First-principles data

With HSE06+D3, we obtain for COTe (R3m) (+2% uniaxial strain along [11-20]) a computed lowest direct bandgap of 4.154 eV, a strain energy of 0.062 meV/atom and a longitudinal stress in uniaxial tension (+) or compression (−) of 0.097 GPa.

Calculations on Hg₄BeSe₅ (I4̄) (-1.6% biaxial strain in the (100) plane) with B1WC yield a computed lowest direct bandgap of 0.490 eV.

Calculations on MgCa₂O₃ (P3̄m1) with GW (G0W0@r²SCAN) yield a computed lowest direct bandgap of 6.696 eV.

Calculations on ordered MgS₀.₆Te₀.₄ (Immm) with DFT-PBEsol yield a computed lowest direct bandgap of 0.257 eV.

With AM05, we obtain for VIn₂AsO₈ (I4̄) a computed lowest direct bandgap of 2.385 eV.

Experiment gives unstrained GaAgS2 (chalcopyrite, I-42d) a band gap of 2.6 eV (direct, approximate). With hybrid DFT (HSE06), we obtain for GaAgS₂ (P3m1) (+1.5% uniaxial strain along [11-20]) a computed lowest direct bandgap of 1.937 eV, a hole conductivity effective mass (directional harmonic mean) of 0.540 m₀, a strain energy of 0.422 meV/atom and a longitudinal stress in uniaxial tension (+) or compression (−) of 0.564 GPa.

Measurements on unstrained WO3 (P21/c) find a smallest direct gap of 3.5 eV (direct optical gap, photoelectrochemical). With DFT-PBEsol, we obtain for orthorhombic WO₃ (Pbcn) (-1% biaxial strain in the (001) plane) a computed lowest direct bandgap of 1.454 eV.

With rVV10, we obtain for C₁₆H₁₁N₃ (P1̄) a computed lowest direct bandgap of 1.758 eV.